Computed values

a free-standing (0001) film of hexagonal La₂O₃, space group P-3m1, 4 cation layers thick (orientation referred to a 3.9 Å × 3.9 Å × 6.1 Å cell, 2×2 periodic cell, after adsorption of 3 HF per 53 Å² on each face) was studied in PBEsol on r2SCAN+rVV10 geometries (remark: not checked against measurements; the film left that phase as it relaxed, and what it became depends on the search; the phase may yet survive in DFT; sensitive to the arrangement of H), where its magnitude of the difference between its faces' vacuum levels equals 0.00 eV.
the reaction SiCl4* → SiCl3* + Cl* on Si-terminated Mo3Si(110) precovered with 14.8 F per nm² (1.35 nm² cell) was studied in RPBE//rev-vdW-DF2 (remark: the layer has a lower arrangement that the search missed; the barrier may be too high, as the path starts above the reactants' lowest state; the surface itself rearranges; the layer rearranges into a higher form than its reference, and a lower one may exist; may include a further rebuilding of the surface; no saddle was found on the path), where its energy of the proposed path's top relative to the gas-phase reactant equals 3.72 eV.